DFT results

AgHgSI (Pmma) (biaxially strained by +2.4% in the (001) plane, cell otherwise fixed) was studied in SCAN (remark: doubtful), where its orientationally averaged effective hole mass (harmonic average) equals 1.498 mₑ.
ZnGaAlS4 (I-4) was studied in LDA, where its orientationally averaged effective hole mass (harmonic average) equals 0.467 mₑ.
Sr4CaS5 (I4/mmm) was studied in WC, where its orientationally averaged effective hole mass (harmonic average) equals 0.515 mₑ, its Hill shear modulus equals 36.20 GPa, its isotropic Young's modulus in the Voigt–Reuss–Hill (VRH) scheme equals 89.46 GPa, its elastic modulus C11 equals 101.8 GPa and its elastic modulus C12 equals 48.50 GPa.
MgZn4S3Se2 (I-4m2) (on the lattice of CdZn4S3Se2) was studied in r²SCAN, where its orientationally averaged effective hole mass (harmonic average) equals 0.415 mₑ.